Computed values

crystal & theory & remark & ΔE of reaction with adsorbates at infinite separation [eV] \\
\hline
surface reaction Rh(cyclo[CCHCHCHCH])_ads → Rh_ads + cyclo[CCHCHCHCH]_ads on Rh(100) & RPBE//rev-vdW-DF2 & this method puts whole depositions too far uphill; an adsorbate's ring lies on the surface, and has nearly left its metal & 0.39 \\